DFT results

[RPBE-D3//r2SCAN+rVV10] WF6 adsorbed on β-Si3N4(0001) with 6.0 Cl and 6.0 NH per nm², coverage 0.67 per nm², reacted: split into WF5Cl (with Cl from the surface, unbound) and F (on Si), 1 W-F bond opened (remark: not checked against measurements; other products may be lower): energy change on reactive adsorption of the gas-phase molecule (negative if exothermic) = -0.53 eV